Simulation summary

one HCl molecule on free-standing monolayer h-BN with a ten-atom hole (two fused rings) whose 8 rim atoms each carry one H, the relaxed defect's two sides differ, and one is called the upper
functional: transition-state theory on rev-vdW-DF2 on r²SCAN+rVV10 geometries
remark: not checked against measurements; rough, by a factor of ten or more; no tunnelling
log10 of the permeation rate per pore in s⁻¹ from the gas at 1 bar and 25 °C: 2.9
log10 of the permeation rate per pore in s⁻¹ from the gas at 1 bar and 400 °C: 4.5